| crystal | functional | remark | result |
|---|---|---|---|
| boundary diffusion of Mg along the Σ5 (001) TGB in face-centered cubic Al | PBEsol | the same calculation in r2SCAN missed its lab check | energy of the substitutional Mg above the most stable state of Mg there 0.00 eV; energy of the pair of substitutional Mg and a vacancy on Al sites above the most stable state of Mg there 0.42 eV; energy of the Mg interstitial or interstitialcy above the most stable state of Mg there 0.90 eV |
| GB diffusion of Mg in fcc Rh, Σ9 (221)[1-10] symmetric tilt boundary | r2SCAN | this method missed its lab check | energy of the substitutional Mg above the most stable state of Mg there 0.00 eV; energy of the pair of substitutional Mg and a vacancy on Rh sites above the most stable state of Mg there 0.55 eV; energy of the Mg interstitial or interstitialcy above the most stable state of Mg there 1.85 eV |